Formula, Symmetry, Case, Functional, Remark, Result
Nb2CSSe, -, 2D sheet, GGA-PBEsol, doubtful, work function 5.00 eV
GaCu2Y2(010) surface, #15, 8.1 Å film, GGA-PBEsol, -, work function 3.44 eV
BaPbHf2O6, Imm2, -, DSH, -, calculated band gap 5.62 eV
Ru6V5Mg(001) surface, #71, 18.9 Å film, r²SCAN+rVV10, -, work function 4.94 eV
Pb2MgSSe2(010) surface, #44, 11.8 Å film, PET-OMat-S (machine-learned potential), -, surface energy 0.09 J/m²
Au2Sc3Mg, #26, -, r2SCAN meta-GGA, -, density of states within about 0.4 eV of the Fermi level 0.627 states/eV per atom
Pd3Bi3Sb, R-3, "Pb substituting for Bi, 1 in 12", r2SCAN meta-GGA, doubtful: it includes the strain energy of another functional's geometry, substitution energy -0.14 eV
PdTe, R-3m, "Se substituting for Te, 1 in 14", HSE06 hybrid DFT, doubtful: it includes the strain energy of another functional's geometry, substitution energy 0.30 eV
YTaAl, P4/nmm, "(100) surface, 8.1 Å film", GGA-PBEsol, -, surface energy 1.71 J/m²
L12 PtFe3(311) surface, -, 4.4 Å film, GGA-PBEsol, -, surface energy 2.48 J/m²
NiRu4(010) surface, #71, 7.4 Å film, r²SCAN+rVV10, -, work function 5.09 eV
CoIn2, I4/mcm, "(101) surface, 6.3 Å film", GGA-PBEsol, "doubtful: the cells may differ in a second way, such as a distortion that only some of them made, so their differences needn't come from the stated change", surface energy 1.02 J/m²
Ba2Se3(110) surface, #109, 10.7 Å film, rev-vdW-DF2, -, ionization potential 4.84 eV
MgPd5Te, P4/mmm, "Cl substituting for Te, 1 in 4", SOGGA, -, density of states within about 0.4 eV of the Fermi level 0.414 states/eV per atom
Ga10NiCoSc2, #123, "neutral Ga antisite on the Sc site, 28-atom cell", HISS, -, density of states within about 0.4 eV of the Fermi level 0.260 states/eV per atom
NiRh, #141, -, HSEsol, -, calculated band gap 0.00 eV